formula; method; adsorption energy of whole N2 in r2SCAN [eV]
CsCl-type YIn(110) surface; r2SCAN; -0.89